[PBE+D3(BJ)] cubic InTe (Fm-3m, #225): volumetric mass density = 6.802 g cm⁻³, average nearest-neighbor distance = 3.093 angstrom, a-axis length = 6.186 angstrom, smallest separation between any indium atom and another atom = 3.093 angstrom; vs experiment: a = 6.154 Å (NaCl type, metastable, retained from high pressure, X-ray powder diffraction); InTe (I4/mcm): density = 6.29 g/cm³ (298 K)
[DFT-LDA] cubic K₂O (Fm-3m, #225): volumetric mass density = 2.626 g cm⁻³, average nearest-neighbor distance = 2.684 angstrom, a-axis length = 6.200 angstrom, mean distance d_avg of the 8 nearest atoms from the O site = 2.684 angstrom; vs experiment: density = 2.32 g/cm³ (cubic, 293 K, listed as specific gravity), a = 6.436 Å (anti-fluorite, 298 K)
[DFT (PBE)] cubic Pt₂AuSn (Fm-3m, #225): volumetric mass density = 16.66 g cm⁻³, average nearest-neighbor distance = 2.838 angstrom, a-axis length = 6.553 angstrom, mean distance d_avg of the 8 nearest atoms from the Pt site = 2.838 angstrom
[DFT (PBE)] hexagonal Au₂In (P6₃/mmc, #194): volumetric mass density = 14.29 g cm⁻³, average nearest-neighbor distance = 2.834 angstrom, a-axis length = 4.850 angstrom, cell length c = 5.804 angstrom, average distance from the Au site to its first coordination shell = 3.071 angstrom
[DFT (PBEsol)] monoclinic Al₅Co₂MnPtCu (Pm, #6): volumetric mass density = 7.609 g cm⁻³, average nearest-neighbor distance = 2.481 angstrom, a-axis length = 6.484 angstrom, b = 2.873 angstrom, cell length c = 6.638 angstrom, β (conventional cell) = 91.70 °
[DFT (PBEsol)] KS3Cl (R3m): volumetric mass density = 2.029 g cm⁻³, average nearest-neighbor distance = 2.444 angstrom, a-axis length = 7.165 angstrom, cell length c = 9.429 angstrom, average distance from the S site to its first coordination shell = 2.111 angstrom
[r2SCAN meta-GGA] HfMo2N3 (P-3m1): volumetric mass density = 10.78 g cm⁻³, average nearest-neighbor distance = 2.186 angstrom, a-axis length = 3.082 angstrom, cell length c = 7.726 angstrom, mean distance d_avg of the 6 nearest atoms from the Mo site = 2.206 angstrom
[DFT (PBEsol)] trigonal MgAl₂ (P-3m1, #164): volumetric mass density = 2.395 g cm⁻³, average nearest-neighbor distance = 2.871 angstrom, a-axis length = 2.961 angstrom, cell length c = 7.146 angstrom, mean distance d_avg of the 12 nearest atoms from the Mg site = 2.974 angstrom
[DFT-LDA] zinc-blende HgSe (remark: doubtful): volumetric mass density = 8.295 g cm⁻³; vs experiment: density = 8.25 g/cm³ (300 K)
[DFT (PBE)] orthorhombic HfWSi₄ (F222, #22): volumetric mass density = 8.795 g cm⁻³, average nearest-neighbor distance = 2.550 angstrom, a-axis length = 4.822 angstrom, b = 8.586 angstrom, cell length c = 8.658 angstrom, mean distance d_avg of the 14 nearest atoms from the Hf site = 2.896 angstrom
[DFT (PBEsol)] cubic BiF₃ (Pm-3m, #221): volumetric mass density = 4.794 g cm⁻³, average nearest-neighbor distance = 2.258 angstrom, a-axis length = 4.516 angstrom, mean distance d_avg of the 6 nearest atoms from the Bi site = 2.258 angstrom; vs experiment: BiF3 (cubic D03 type, Fm-3m): density = 8.73 g/cm³
[DFT-LDA] orthorhombic CaSnO₃ (Amm2, #38): volumetric mass density = 5.318 g cm⁻³, average nearest-neighbor distance = 2.051 angstrom, a-axis length = 3.980 angstrom, b = 5.618 angstrom, cell length c = 5.776 angstrom, smallest separation between any tin atom and another atom = 1.985 angstrom; vs experiment: CaSnO3 (perovskite type, Pnma): density = 5.572 g/cm³ (X-ray cell volume)
[DFT (PBEsol)] tetragonal SrTiO₃ (P4/mbm, #127): volumetric mass density = 5.166 g cm⁻³, average nearest-neighbor distance = 2.105 angstrom, a-axis length = 5.505 angstrom, cell length c = 3.893 angstrom, mean distance d_avg of the 6 nearest atoms from the Ti site = 1.946 angstrom; vs experiment: SrTiO3 (Pm-3m): density = 5.12 g/cm³ (293 K)
[rev-vdW-DF2] tetragonal Pb₂SSe (P4/nmm, #129): volumetric mass density = 7.809 g cm⁻³, average nearest-neighbor distance = 2.989 angstrom, a-axis length = 4.287 angstrom, cell length c = 12.16 angstrom, mean distance d_avg of the 3 nearest atoms from the Pb site = 3.014 angstrom
[DFT (PBEsol)] trigonal CrTiWN₃ (P-3m1, #164): volumetric mass density = 9.723 g cm⁻³, average nearest-neighbor distance = 2.071 angstrom, a-axis length = 2.909 angstrom, cell length c = 15.18 angstrom, mean distance d_avg of the 6 nearest atoms from the W site = 2.173 angstrom
[DFT (PBEsol)] cubic HfZrMo₄ (F-43m, #216): volumetric mass density = 10.23 g cm⁻³, average nearest-neighbor distance = 2.809 angstrom, a-axis length = 7.514 angstrom, mean distance d_avg of the 6 nearest atoms from the Mo site = 2.657 angstrom
[DFT (PBEsol)] monoclinic InGaSb₂ (Cm, #8), ordering with Cm symmetry, 54% of pairs unlike: volumetric mass density = 5.632 g cm⁻³, average nearest-neighbor distance = 2.702 angstrom, a-axis length = 14.68 angstrom, b = 8.902 angstrom, cell length c = 10.65 angstrom, β (conventional cell) = 133.5 °
[DFT (PBEsol)] Ag3Sn (Pm-3m): volumetric mass density = 10.11 g cm⁻³, average nearest-neighbor distance = 2.950 angstrom, a-axis length = 4.172 angstrom, mean distance d_avg of the 12 nearest atoms from the Sn site = 2.950 angstrom; vs experiment: Ag3Sn (Cu3Ti type (oP8), Pmmn): density = 9.93 g/cm³
[DFT (PBE)] Sc2Pb2CP2 (P-6m2): volumetric mass density = 6.077 g cm⁻³, average nearest-neighbor distance = 2.413 angstrom, a-axis length = 3.950 angstrom, cell length c = 11.70 angstrom, average distance from the Pb site to its first coordination shell = 2.490 angstrom
[DFT (PBEsol)] rhombohedral Li₇TiO₆ (R3, #146): volumetric mass density = 2.580 g cm⁻³, average nearest-neighbor distance = 1.906 angstrom, a-axis length = 5.527 angstrom, cell length c = 14.04 angstrom, mean distance d_avg of the 6 nearest atoms from the Ti site = 1.976 angstrom
[r2SCAN meta-GGA] GeSb2Se4 (I-4m2): volumetric mass density = 5.741 g cm⁻³, average nearest-neighbor distance = 2.818 angstrom, a-axis length = 5.698 angstrom, cell length c = 11.26 angstrom, average distance from the Se site to its first coordination shell = 2.841 angstrom
[DFT (PBEsol)] fluorite-type Al₂Cu: volumetric mass density = 4.137 g cm⁻³, average nearest-neighbor distance = 2.484 angstrom, a-axis length = 5.736 angstrom, mean distance d_avg of the 6 nearest atoms from the Al site = 2.612 angstrom; vs experiment: Al2Cu (θ, I4/mcm): density = 4.36 g/cm³
[DFT (PBEsol)] face-centered cubic W: volumetric mass density = 19.07 g cm⁻³, average nearest-neighbor distance = 2.829 angstrom, a-axis length = 4.001 angstrom, mean distance d_avg of the 12 nearest atoms from the W site = 2.829 angstrom; vs experiment: W (bcc, Im-3m): density = 19.3 g/cm³ (wire); W (cubic close packed, Fm-3m): a = 4.17 Å (film, evaporated on to cold surface)
[DFT (PBEsol)] tetragonal SrMgTi₂O₆ (P4mm, #99): volumetric mass density = 4.167 g cm⁻³, average nearest-neighbor distance = 1.948 angstrom, a-axis length = 5.427 angstrom, cell length c = 4.109 angstrom, mean distance d_avg of the 8 nearest atoms from the Mg site = 2.477 angstrom